First-principles data

When an ordered monolayer of the phosphonic acid C6H7O3P (R-PO(OH)2 → RPO3* + H2, R = phenyl) on pristine Cu(100) (coverage 4.51 molecules nm⁻², 2 per surface cell) is calculated with r2SCAN+rVV10 on rev-vdW-DF2 geometries (remark: this kind of calculation missed its lab check; such changes were mostly too negative), the ΔΦ is -0.05 eV.